formula, symmetry, case, functional, remark, result
zinc pyrosulfate (ZnS₂O₇), "P1̄, No. 2", holes, HSE06 + spin-orbit coupling, "The holes are so heavy that they may hop rather than move in bands, which the calculation assumes", Seebeck coefficient at 300 K (doping 1e+18 per cm³) 723 μV/K; Seebeck coefficient at 300 K (doping 1e+19 per cm³) 525 μV/K; Seebeck coefficient at 300 K (doping 1e+20 per cm³) 328 μV/K; Seebeck coefficient at 300 K (doping 1e+21 per cm³) 141 μV/K
IrAsS4, C2/m, holes, r²SCAN + spin-orbit coupling, "The undoped crystal's own electrons and holes change the coefficient by 10 μV/K or more up to 10¹⁹ per cm³ at 600 K and up to 10²⁰ at 900 K, and the second set's often at heavier doping and lower temperature too. Those values, of which some even have their sign reversed, hang on the gap, and on giving electrons and holes the same relaxation time. r2SCAN usually makes a gap too narrow. HSE06 gives these bands a gap of 0.91 eV", Seebeck coefficient at 300 K (doping 1e+18 per cm³) 655 μV/K; Seebeck coefficient at 300 K (doping 1e+19 per cm³) 460 μV/K; Seebeck coefficient at 300 K (doping 1e+20 per cm³) 266 μV/K; Seebeck coefficient at 300 K (doping 1e+21 per cm³) 101 μV/K
tricalcium divanadate (Ca₃V₂O₈), "R3̄m, No. 166", n-type conduction, HSE06 + spin-orbit coupling, -, Seebeck coefficient at 300 K (doping 1e+18 per cm³) -684 μV/K; Seebeck coefficient at 300 K (doping 1e+19 per cm³) -485 μV/K; Seebeck coefficient at 300 K (doping 1e+20 per cm³) -290 μV/K; Seebeck coefficient at 300 K (doping 1e+21 per cm³) -114 μV/K
hexagonal strontium nickelate, "P6₃/mmc, No. 194", n-type conduction, HSE06 + spin-orbit coupling, -, Seebeck coefficient at 300 K (doping 1e+18 per cm³) -684 μV/K; Seebeck coefficient at 300 K (doping 1e+19 per cm³) -486 μV/K; Seebeck coefficient at 300 K (doping 1e+20 per cm³) -292 μV/K; Seebeck coefficient at 300 K (doping 1e+21 per cm³) -121 μV/K
UO2(SeO3), P21/m, holes, HSE06 + spin-orbit coupling, -, Seebeck coefficient at 300 K (doping 1e+18 per cm³) 640 μV/K; Seebeck coefficient at 300 K (doping 1e+19 per cm³) 442 μV/K; Seebeck coefficient at 300 K (doping 1e+20 per cm³) 251 μV/K; Seebeck coefficient at 300 K (doping 1e+21 per cm³) 99 μV/K
galena (PbS), Fm-3m, electrons, HSE06 + spin-orbit coupling, -, Seebeck coefficient at 300 K (doping 1e+18 per cm³) -312 μV/K; Seebeck coefficient at 300 K (doping 1e+19 per cm³) -142 μV/K; Seebeck coefficient at 300 K (doping 1e+20 per cm³) -52 μV/K
CsBaPS₄, "Pnma, No. 62", n-type conduction, r²SCAN + spin-orbit coupling, -, Seebeck coefficient at 300 K (doping 1e+18 per cm³) -443 μV/K; Seebeck coefficient at 300 K (doping 1e+19 per cm³) -250 μV/K; Seebeck coefficient at 300 K (doping 1e+20 per cm³) -94 μV/K; Seebeck coefficient at 300 K (doping 1e+21 per cm³) -22 μV/K
Sr₂La₂MgTi₃O₁₂, "P1, No. 1", holes, HSE06 + spin-orbit coupling, -, Seebeck coefficient at 300 K (doping 1e+18 per cm³) 652 μV/K; Seebeck coefficient at 300 K (doping 1e+19 per cm³) 454 μV/K; Seebeck coefficient at 300 K (doping 1e+20 per cm³) 258 μV/K; Seebeck coefficient at 300 K (doping 1e+21 per cm³) 97 μV/K